Computed values

## Y2ScZn [P4mm], (110) surface, 12.1 Å film
WC results
mean density of states in a window of roughly ±0.2 eV centred on EF: 1.568 states/eV per atom